Computed values

* Sr2Ta2O7 (space group Fd-3m): DFT-PBE bulk modulus 153 GPa